First-principles data

| formula | theory | remark | ΦBn [eV] | ΦBp [eV] |
|---|---|---|---|---|
| 4H-SiC(0001) covered by ScB12 | r²SCAN with HSE06 band edges | this method failed its lab check | 0.71 | 2.42 |